Calculated properties

| crystal | space group | case | method | remark | result |
|---|---|---|---|---|---|
| IrGe4 | P3121 | Pt substituting for Ir, 1 in 6 | PET-OMAD-S (machine-learned potential) | - | substitution energy E_sub 0.07 eV |
| AlLa9Sn2 | P4/mmm | Al_Sn (q = 0) center, 24-atom supercell, referenced to the pure elements | r2SCAN | - | formation energy E_f 1.29 eV |
| In3Se2 | Fdd2 | (100) surface, 6.1 Å film | HSE06 | - | near-Fermi-level density of states (DOS, window half-width ≈ 0.2 eV) 0.315 states/eV per atom |
| Bi4Si3O12 | I-43d | Re substituting for Bi, 1 in 8 | LDA | - | M_tot per cell 2 μ_B; maximum atom-resolved spin moment 1.648 μ_B |
| ZrRuCoGa | F-43m | (110) surface, 8.6 Å film | LDA | - | work function φ 4.44 eV |
| ordered In0.5Ga1.5NSb | C2 | - | r2SCAN | - | near-Fermi-level density of states (DOS, window half-width ≈ 0.4 eV) 0.144 states/eV per atom |
| BiHf2SbTi2 | I4mm | In_Sb center, 1 in every 5 substituted | r2SCAN-L | doubtful: it includes the strain energy of another functional's geometry | substitution energy E_sub 1.15 eV |
| In5PdSc | P4/mmm | Hf_Sc center, 1 in every 4 substituted | HSE06 | - | near-Fermi-level density of states (DOS, window half-width ≈ 0.4 eV) 0.336 states/eV per atom |
| Sr2Bi2O5 | P21/c | Sb substituting for Bi, 1 in 8 | PET-MAD-S 1.6 (machine-learned potential) | - | substitution energy E_sub -0.57 eV |
| (110)-oriented CuGa2Pd3 surface | P4/mmm | 4.4 Å slab | HSE06 | doubtful: it includes the strain energy of another functional's geometry | surface formation energy 1.05 J/m² |
| Ba3InO9Ti2 | P-3m1 | V_O (q = 0) center (next to 1 In and 1 Ti), calculated in a cell of 30 atoms | MS0 | - | M_tot per cell 0.000 μ_B; maximum atom-resolved spin moment 0.000 μ_B |
| CuCr5Se8 | I-4m2 | neutral Se vacancy (next to 3 Cr and 1 Cu), 28-atom cell, from the pure elements | MACE-MPA-0 (machine-learned potential) | - | formation energy E_f 2.25 eV |
| ordered Sn0.0625Ge0.875Si0.0625 | R3m | Cu_i (q = 0) center, calculated in a cell of 48 atoms | r2SCAN | - | maximum host-atom displacement 0.104 angstrom |
| SiSe | Cmc21 | sheet, 3 layers | vdW-DF-cx | - | EA 4.07 eV |
| GaPt6Ti | P4/mmm | V_Pt (q = 0) center (next to 4 Ga and 8 Pt), 32-atom supercell, referenced to the pure elements | r2SCAN+SOC | doubtful | formation energy E_f 1.13 eV |
| FeGeMn2N | I4/mcm | Sn_Ge center, 1 in every 8 substituted | PBEsol+DMFT | - | largest paramagnetic-state d-shell local moment at long times 1.151 μ_B; largest instantaneous d-electron local moment 2.255 μ_B |
| (110)-oriented Hf3NSi surface | Cmcm | 12.9 Å slab | r2SCAN+SOC | - | work function φ 3.71 eV |
| In3Ru2Sc3 | P31m | - | PBEsol | - | near-Fermi-level density of states (DOS, window half-width ≈ 0.4 eV) 0.701 states/eV per atom |
| MoSe2Te4W2 | P3m1 | V_Mo (q = 0) center, calculated in a cell of 36 atoms | r2SCAN+rVV10 | - | average outward breathing displacement of the defect's nearest neighbours -0.083 angstrom; maximum host-atom displacement 0.104 angstrom |
| Li2MnSe4Sn | I-4 | Ag_Mn center, 1 in every 4 substituted | BEEF-vdW | doubtful: the moment doesn't fit the electron count, so bands are partly filled on this k-mesh | M_tot per cell 4.574 μ_B; maximum atom-resolved spin moment 4.229 μ_B |
| PtSe2TaTe2 | P-3m1 | Bi_Se center, 1 in every 8 substituted | rVV10 | - | near-Fermi-level density of states (DOS, window half-width ≈ 0.4 eV) 0.467 states/eV per atom |
| Cl6Cs2HgPd | I4/mmm | Ba_Cs center, 1 in every 6 substituted | PBEsol | - | calculated maximum bandgap in the neighbourhood of the Fermi energy 0.539 eV; calculated HOMO-LUMO gap 0.000 eV |
| Al4O12ScY3 | Pm | - | rMS-RPBEl | doubtful: it includes the strain energy of another functional's geometry | heat of formation -3.18 eV per atom |
| (100)-oriented IO5Sr2 surface | C2 | 4.5 Å slab | PBEsol | - | work function φ 3.17 eV |
| Al2GeS | I-42d | - | HSE06 | - | effective mass of electrons 0.32 m_0 |
| (010)-oriented Cu5PtSc6 surface | Cmmm | 6.8 Å slab | rMS-RPBEl | doubtful: it includes the strain energy of another functional's geometry | surface formation energy 1.37 J/m² |
| (10-10)-oriented V2W surface | P-3m1 | 11.0 Å slab | SevenNet-l3i5 (machine-learned potential) | - | surface formation energy 3.03 J/m² |
| As4Ga4InN | Cm | - | PBEsol | - | volume per atom 20.8 Å3/atom |
| (11-20)-oriented ordered Hg0.5Zn0.5Se0.5Te0.5 surface | P3m1 | 6.4 Å slab | r2SCAN | - | average distance from each atom to its closest neighbor 2.569 angstrom; vertical distance between the film's topmost and bottommost nuclei 5.102 angstrom; minimum distance between any two atoms 2.410 angstrom |
| Al4CuTi | I4/mmm | N_i (q = 0) center, 24-atom supercell, referenced to the pure elements | PBEsol | - | formation energy E_f -2.27 eV |
| ordered Sr0.75Ca0.25Al2 | R3m | Ba_Sr center (next to 12 Al, 3 Ca and 1 Sr), 1 in every 12 substituted | HSE06 | doubtful | substitution energy E_sub 0.20 eV |
| ordered In0.4Al0.6P0.6Sb0.4 | R3m | Cd_In center (next to 1 P and 3 Sb), 1 in every 8 substituted | HSEsol | doubtful | M_tot per cell 0.000 μ_B; maximum atom-resolved spin moment 0.000 μ_B |